A neutral v_Sc center (site 1 of 3) in In1 N6 Sc3 Y2 (space group Pmm2, #25) (24-atom host supercell) was studied in DFT-r2SCAN (remark: doubtful: the moment doesn't fit the electron count, so bands are partly filled on this k-mesh), where its net spin moment of the cell equals 2.469 μB and its largest spin moment on one atom equals 0.370 μB.